Computed values

## trigonal HfSSe (P3m1, trigonal), free-standing 2D crystal, 5L
HSE06@PBE results
ionization energy: 6.1 eV

## (001) tetragonal Nb$_2$HfO$_6$ surface (P4$_2$/mnm, tetragonal), 17.9 Å slab
hybrid DFT (HSE06) results
remark: doubtful: the cells may differ in a second way, such as a distortion that only some of them made, so their differences needn't come from the stated change
ionization energy: 4.7 eV

## (110) cubic boron nitride surface, 7.7 Å slab
PBE0@PBE results
ionization energy: 7.9 eV

## AgInI4 (P2/m), sheet, 2 layers
DFT (PBE) results
ionization energy: 5.5 eV

## (010) monoclinic GeSi$_2$C$_2$Sn surface (Cm, monoclinic), 6.9 Å slab
optB86b-vdW results
ionization energy: 4.9 eV

## (11-20) trigonal AgSbSeTe surface (P3m1, trigonal), 6.4 Å slab
DFT (PBE) results
ionization energy: 4.6 eV

## (110) zinc-blende titanium carbide surface (F-43m, cubic), 8.4 Å slab
DFT (PBEsol) results
ionization energy: 3.5 eV

## (10-10) hexagonal gallium nitride surface, 11.2 Å slab
PBE+D3 results
ionization energy: 5.5 eV
lab value: GaN (P63mc): ionisation energy = 7.5 eV (p-type; sum of electron affinity and band gap)

## (110) orthorhombic InAl$_2$N$_3$ surface (Cmc2$_1$, orthorhombic), 4.9 Å slab
DFT (r2SCAN) results
ionization energy: 5.1 eV

## orthorhombic antimony telluride (Pnma, orthorhombic), free-standing 2D crystal, 2L
PBE+D3(BJ) results
ionization energy: 4.6 eV

## zinc oxide, (10-10) slab, ≈11 Å thick, Zn → Cd substitution at the outermost Zn sites
DFT (PBE) results
ionization energy: 5.0 eV

## (110) γ-copper(I) chloride surface, 11.2 Å slab
hybrid DFT (HSE06) results
ionization energy: 6.6 eV

## (10-10) 4H-silicon carbide surface, H-terminated 8.0 Å slab
HSE06@PBE results
ionization energy: 5.7 eV

## tetragonal scheelite BiVO4 (I41/a), (001) surface, 11.6 Å film
DFT (PBEsol) results
ionization energy: 7.2 eV

## carbon, arsenic at a substitutional site in a sheet, 1 in every 32 substituted
DFT (PBEsol) results
remark: doubtful
ionization energy: 4.3 eV

## MgCdI$_4$, free-standing 2D crystal
hybrid DFT (HSE06) results
ionization energy: 6.9 eV